Computed values

According to DFT-r2SCAN, Lu2Se4Sr (Pnma) has an electronic permittivity by r2SCAN of 6.32.
According to DFT-r2SCAN, Ag2Ga2SeTe3 (C2) has an electronic permittivity by r2SCAN of 9.43.
At the DFT-r2SCAN level, InLa3Se6 (Cmc2_1) shows an electronic permittivity by r2SCAN of 6.69.
According to DFT-r2SCAN, SF6 (P-3m1) has an electronic permittivity by r2SCAN of 1.87.
According to DFT-r2SCAN, HgPtS2 (P21/c) has an electronic permittivity by r2SCAN of 10.15.
At the DFT-r2SCAN level, Ca2GeS4Sr (P2_1/c) shows an electronic permittivity by r2SCAN of 5.48.
According to DFT-r2SCAN, Ag5Cd4CuIn10Li4S24 (P-4) has an electronic permittivity by r2SCAN of 5.77.
According to DFT-r2SCAN, GeOsSe (Pmn21) has an electronic permittivity by r2SCAN of 17.63.